Computed values

We ran r2SCAN on HSE06 geometries on a vacant O site adjacent to a C-for-Si substitution (Va_O–C_Si) in alpha-quartz SiO2 [P3_221, trigonal] (charge +1, spin 1/2, about C1 symmetry, nucleus: O with 1 C at 1.28 Å and 1 Si at 1.71 Å, 3.62 Å from the atom with the most spin) (remark: this charge is never the stable one; in a test radical the isotropic part was over 25% off the all-electron value) and found that its isotropic part of the ¹⁷O hyperfine tensor is -6.90 MHz and its anisotropic ¹⁷O hyperfine coupling constant b (A∥ = a + 2b) is -1.28 MHz.

We ran rev-vdW-DF2 on the elementary step BHN(C(CH3)(NCH(CH3)2))(CH(CH3)2)* → BH* + iPr-AMD* over Co(0001) (iPr-amd: N,N'-diisopropylacetamidinate) and found that its B-N separation at the saddle point for the dissociating bond is 2.11 Å, its magnitude of the imaginary vibrational wavenumber at the saddle point, slab kept rigid is 177 cm-1, its Bader charge on the adsorbate in the transition state (net) is -0.44 e and its ZPVE correction to the forward barrier height is -0.05 eV.

When a single Si_ad on clean NiSi(010) (standard Pnma setting, b shorter than a and c) is calculated with transition-state theory on RPBE with r2SCAN+rVV10's prefactor (remark: the same calculation in r2SCAN+rVV10 missed its lab check on barriers; the thin slab distorts; the surface is metastable, as it has a lower form), the jump rate per path in the next-easiest direction after the easiest at 25 °C is 2.3e-08 s⁻¹, the jump rate per path in the next-easiest direction after the easiest at 100 °C is 0.00031 s⁻¹, the jump rate per path in the next-easiest direction after the easiest at 250 °C is 16 s⁻¹ and the jump rate per path in the next-easiest direction after the easiest at 400 °C is 6400 s⁻¹.

We ran harmonic transition-state theory on r2SCAN+rVV10//rev-vdW-DF2 on the reaction CH3* → CH2* + H* on Ir(111) precovered with 7.8 CH3 per nm² (1.03 nm² cell) (remark: the same calculation in rev-vdW-DF2 missed its lab check on clean surfaces' barriers) and found that its decadic logarithm of the forward rate coefficient in s⁻¹ at 200 °C is 11.8, its decadic logarithm of the forward rate coefficient in s⁻¹ at 300 °C is 12.1 and its decadic logarithm of the forward rate coefficient in s⁻¹ at 400 °C is 12.3.

When an isolated pair of neutral Ca and Au atoms (lowest electronic state found) is calculated with scalar-relativistic r2SCAN, the E(next) − E(lowest) for the electron configurations found at R = 0.3 Å is 0.41 eV, the E(next) − E(lowest) for the electron configurations found at R = 0.35 Å is 0.16 eV, the E(next) − E(lowest) for the electron configurations found at R = 0.4 Å is 0.69 eV, the E(next) − E(lowest) for the electron configurations found at R = 0.45 Å is 0.06 eV, the E(next) − E(lowest) for the electron configurations found at R = 0.5 Å is 0.26 eV and the E(next) − E(lowest) for the electron configurations found at R = 0.6 Å is 0.29 eV.

When the gas-phase dissociative electron attachment e⁻ + BCl3(NHMe2) → BCl2(NHMe2) + Cl⁻ is calculated with PBE0-D3(BJ)//ωB97X-D3(BJ) (remark: not checked against measurements), the thermodynamic threshold (T = 0 K) is 1.34 eV.

We ran optB88-vdW//rev-vdW-DF2 on the loss of one I atom from adsorbed BHI to the Mo(321) surface, leaving BH* and I* (remark: the same calculation in rev-vdW-DF2 missed its lab check) and found that its forward activation barrier from the adsorbed reactant is 0.01 eV.

When hydrolysis of the Mo–O bond in the MoO3 cluster model MoO2(OH)-OMoO2OH by H2O in aqueous solution (hydrolysis in pure H₂O, 3 explicit waters in addition to the reactants) is calculated with PBE0-D3(BJ)/SMD//B3LYP-D4 (remark: this method missed its lab check; includes the metal's uptake of water; the metal may hold too few waters; forms with a further bridge, which can be much lower, were left out), the relative Gibbs energy of the pre-reactive complex (25 °C, separated reactants as zero) is -15.2 kJ/mol and the Gibbs energy ΔG of the post-reactive complex relative to the reactants at infinite separation (25 °C) is 6.1 kJ/mol.

We ran r2SCAN + T-matrix and Boltzmann transport on interstitial Cu in zinc-blende GaP [F-43m] (charge +1, no free-carrier scattering, 1e20 defects/cm³) (remark: this method missed its lab check on dopants that give free carriers; the defect's scattering is probably a little low; may not be converged in the phonon mesh) and found that its lattice thermal conductivity (T = 300 K, boundary mean free path Λ_b = 20 nm) is 6.07 W/mK, its lattice thermal conductivity (T = 300 K, boundary mean free path Λ_b = 100 nm) is 12.3 W/mK and its lattice thermal conductivity (T = 300 K, boundary mean free path Λ_b = 1000 nm) is 21.0 W/mK.

We ran r2SCAN-D4/SMD//B3LYP-D4 on H3O⁺-assisted hydrolysis of Sn(OH)3–OSn(OH)3 (a cluster mimicking SnO2) at the Sn–O bond in water (no further explicit waters, etchant at 1 mol/L, hydrolysis) (remark: this method missed its lab check; the metal has fewer neighbors than in many solids, so may react far more easily than its film; the metal may hold too few waters; with so few waters the separated reactants lie too high, so the etchant seems too reactive; ωB97M-V's barriers on metals are below measured ones; forms with a further bridge, which can be much lower, were left out) and found that its Gibbs energy of activation at 25 °C taken as the largest increase from the reactants or any preceding minimum is 47.7 kJ/mol and its log10 of the Eyring rate constant per bond (s⁻¹) at 25 °C and 1 M etchant is 4.4.

We ran r²SCAN on In on Si's site next to interstitial H in diamond cubic Si [Fd-3m] (charge 0, C1 but nearly Cs symmetry) and found that its H–Si bond length at the defect (64-site supercell, single k-point) is 1.489 Å and its net spin magnetic moment is 0 μ_B.

When the loss of one H atom from adsorbed CH2CHCHCH2 to the Rh(211) surface, leaving CH2CHCCH2* and H* is calculated with r2SCAN+rVV10//rev-vdW-DF2 (remark: not checked against measurements; the slab's lower magnetic state isn't used), the ΔE of reaction with adsorbates at infinite separation is 0.45 eV.

When the aqueous cleavage of the Si-C bond of Si(OH)3-CH2Cl (a cluster model of a low-k film, as made or after a plasma) by water (neat H₂O, associative path, 3 added explicit H₂O) is calculated with PBE0-D3(BJ)/SMD//B3LYP-D4 (remark: this method missed its lab check; in ωB97M-V/SMD it lies below a neighboring minimum, so is no barrier from that side), the Gibbs free energy change at 25 °C from the separated reactants to transition state 1 (Si-O bond-forming step) is 58.1 kJ/mol.

When the loss of one H atom from adsorbed CH3CNHC to the Ru(0001) surface, leaving CH3CNC* and H* is calculated with rev-vdW-DF2 (remark: not checked against measurements), the ΔE of reaction with adsorbates at infinite separation is -0.15 eV.

When a Si atom (in Cl2Si2; bonded to Cl and Si, and to 2 Si and 2 Ti of the surface; one of 2 alike) of reacted Si2Cl6 (split into Cl2Si2 (on Si and Ti), 3 × Cl (on Ti) and Cl (on Si and Ti)) on clean C54-TiSi2(001) slab (areal coverage of 0.64 per square nanometer) is calculated with r2SCAN ΔSCF on r2SCAN+rVV10 geometries (remark: not checked against measurements; the thin slab distorts; the surface is metastable, as it has a lower form; other products may be lower), the Si 2p3/2 core-level shift relative to Si bonded to 3 Cl and one Si in gas-phase Si2Cl6 after adding the work function of the adsorbate-free surface is -5.64 eV, the initial-state component of the Si 2p3/2 binding-energy shift with respect to Si bonded to 3 Cl and another Si in the free Si2Cl6 molecule (vacuum-referenced by adding the adsorbate-free surface's work function) is -2.59 eV and the final-state contribution to the Si 2p3/2 core-level shift relative to Si bonded to 3 Cl and Si in gas-phase Si2Cl6 after adding the work function of the adsorbate-free surface is -3.05 eV.

We ran LDA on r2SCAN+rVV10 geometries on a free-standing (100) film of 6 cation layers cut from polar orthorhombic (Pca21) ZrO2 (polar axis c, 1×2 cell, bare, doped with 1 Si for Zr per 51 Å² cell, dopants in the middle layers) (remark: not checked against measurements; includes the doped film's leaving its phase) and found that its ΔE_sol (reactant α-cristobalite, product m-ZrO2) is 0.022 eV per Si and its magnitude of the doping-induced change in the vacuum-level step is 0.03 eV.

We ran r²SCAN on the 24 Zn atoms in amorphous InGaZnO4 (defect-free, quenched sample 7) (remark: not checked against measurements; a learned potential made the glass) and found that its std dev of initial-state ΔBE(Zn 1s) over atomic sites is 0.31 eV, its minimum initial-state Zn 1s binding energy shift relative to the mean is -0.57 eV and its maximum ΔE_B(Zn 1s) (initial-state, relative to the atoms' mean) is 0.58 eV.

When interstitial H diffusion in OsAl [Pm-3m, cubic] (at the top of the highest barrier on the 3D diffusion pathway, 3 Os and 2 Al neighboring H) is calculated with r²SCAN, the shortest hydrogen-osmium distance is 1.68 Å, the shortest hydrogen-aluminum distance is 1.76 Å, the H offset from the nearest ideal Al position is 1.57 Å and the hydrogen hopping distance is 1.23 Å.

We ran RPBE//rev-vdW-DF2 on the reaction SiHCH3* → SiCH3* + H* on Si-terminated ZrSi2(021) (axes c < a < b) (remark: not checked against measurements) and found that its ΔE of reaction with adsorbates at infinite separation is -0.46 eV.

When the elementary step cyclo[CH2CH2CHCHCH2CHCHCH]* + O* -> cyclo[CH2CHCHCH2CHCHCHCH]* + OH* on the Cu(111) surface is calculated with harmonic transition-state theory on rev-vdW-DF2 (remark: this method missed its lab check on barriers), the log10 of the forward rate constant in site⁻¹ s⁻¹ at 200 °C and unit coverages is 8.4, the log10 of the forward rate constant in site⁻¹ s⁻¹ at 300 °C and unit coverages is 9.2, the log10 of the forward rate constant in site⁻¹ s⁻¹ at 400 °C and unit coverages is 9.8 and the base-10 logarithm of the per-site reverse rate constant in s⁻¹ at 300 °C and unit coverages is 6.6.

When a vacant Ti site (Va_Ti) in Al3Ti [I4/mmm, tetragonal] (Strukturbericht D0_22) is calculated with PBEsol + transition-state theory with r2SCAN vibrations (remark: the same calculation in r2SCAN missed its lab check on diffusion in compounds), the log10 of the basal-plane defect diffusion coefficient in cm²/s at 300 °C is -24.7.

We ran a mean-field microkinetic model on RPBE//rev-vdW-DF2 (worse than guessing on published processes) on thermal atomic layer deposition of IrAl on the Al/Ir-terminated IrAl(110) surface with IrH(PF3)4 followed by Al(N(CH3)2)3 and finally H2 (doses: 10 Pa for 2 s then 100 Pa for 10 s then 100 Pa for 10 s, with 5 s purges) (remark: this model missed its lab check; growth from the precursor alone may be false; no growth of IrAl; that may be false, as this functional puts deposition too far uphill) and found that its net growth per cycle of aluminum at a deposition temperature of 100 °C is 0.00 atoms/nm² and its net growth per cycle of iridium at a deposition temperature of 100 °C is 0.00 atoms/nm².

When SiHF3* dissociation to SiHF2* + F* over the Ru/Si-terminated CsCl-type RuSi(110) slab is calculated with harmonic transition-state theory on RPBE//rev-vdW-DF2 (remark: the barrier may be too low, as DFT didn't follow the whole path; it probably has a faster way to split; DFT didn't follow the whole path), the base-10 logarithm of the per-site reverse rate constant in s⁻¹ at 300 °C and unit coverages is -1.2 and the log10 of the fraction of gas-phase collisions with the surface that lead to reaction at 300 °C is -16.5.

When a freestanding (010)-oriented monoclinic Hf0.5Zr0.5O2 (P21/c) thin film with a thickness of 6 cation layers (Hf and Zr planes interleaved one by one, -1.5% applied biaxial strain, both faces bare) is calculated with r2SCAN on r2SCAN+rVV10 geometries (remark: not checked against measurements), the surface formation energy (mean of both faces, relative to the equally strained crystal) is 1.45 J/m^2, the ΔE vs. unstrained bulk m-phase (P21/c) is 407.6 meV per cation, the total energy of the uncleaved crystal at matching strain relative to that of undeformed monoclinic bulk (space group P21/c) is 19.8 meV per cation and the magnitude of the vacuum potential step across the slab is 0.03 eV.